## FeTeS in P2/m
GGA-PBEsol results
density of states within about 0.4 eV of the Fermi energy: 0.662 states/eV per atom